Computed values

* Ga₈SnGeO₁₆ in P1̄, under biaxial strain of -3% in the (010) plane, other dimensions fixed: r2SCAN (remark: doubtful: two programs disagree under PBEsol) E_strain 31.34 meV atom⁻¹
* TiNbO₄ in I4̄m2, +1.6% uniaxial strain parallel to [110]: MACE-MPA-0 (machine-learned potential) E_strain 1.379 meV atom⁻¹, uniaxial stress (tension positive) 2.232 GPa
* Hf₂GaAl in Cmmm, under biaxial strain of -1% in the (010) plane: PET-OMAD-S (machine-learned potential) E_strain 1.929 meV atom⁻¹, avg. in-plane stress (+ = tension) -1.450 GPa
* W₇Mo in P4̄m2, ε = +2% along [110], all other strain components zero: r2SCAN E_strain 9.295 meV atom⁻¹, uniaxial stress (tension positive) 9.004 GPa